DFT results

ωB97M-V/C-PCM//B3LYP-D4 gives the aqueous oxidation of the Cd-S bond of Cd(OH)(H2O)2-SH (a cluster model of CdS) by H2O2 (3 further explicit waters, etchant at 1 mol/L, a second alternative to the lowest path found, multistep oxidation) (remark: this method missed its lab check; a structure keeps a stray imaginary mode; probably too high, as this functional overestimates saddles with a long O-O bond; the metal has fewer neighbors than in many solids, so may react far more easily than its film; the metal may hold too few waters; ωB97M-V's barriers on metals are below measured ones) a Gibbs energy of activation at 25 °C taken as the largest increase from the reactants or any preceding minimum of 132.7 kJ mol⁻¹.

ωB97M-V/C-PCM//B3LYP-D4 gives aqueous Si–Si bond cleavage in SiH2(OH)-SiH3 (a cluster model of silicon) by H2O with the assistance of NH3 (3 extra explicit H2O, [etchant] = 1 M, associative pathway) (remark: this method missed its lab check) a Gibbs energy of activation at 25 °C taken as the largest increase from the reactants or any preceding minimum of 52.6 kJ mol⁻¹ and a log10 of the per-bond transition state theory rate in s⁻¹ at 25 °C in 1 M etchant of 3.6.